Simulation summary

Co1 Mo1 (space group #62) | optB88-vdW | calculated band gap 0.00 eV
N2 O8 Sn1 Sr1 (space group #12) | vdW-DF | calculated band gap 2.83 eV
Sn1 V1 (space group #191), (10-10)-plane biaxial strain: +2% | PBEsol+DMFT | calculated band gap 0.00 eV
RbNiO6I (space group P312), at 4.5 GPa | DD-RSH-CAM | calculated band gap 4.80 eV
Ni1 Si1 V1 (space group #189) | SOGGA (remark: not the ground state) | calculated band gap 0.00 eV
C4 Cr2 Nb1 Ta1 (space group #10) | GGA-PBEsol | calculated band gap 0.00 eV
Ag2 Nb1 (space group #191) | BLYP | calculated band gap 0.00 eV
Ca1 Mg2 Mn1 Se4 (space group #69) | PBEsol+DMFT | calculated band gap 1.44 eV